Simulation summary

Compound & Space group & System & Functional & Cleaving energy [J m⁻²] \\
\hline
ordered SnS$_{0.5}$Se$_{1.5}$ & Cm, no. 8 & sheet, number of layers: 1 & PBE+D3(BJ) & 0.35 \\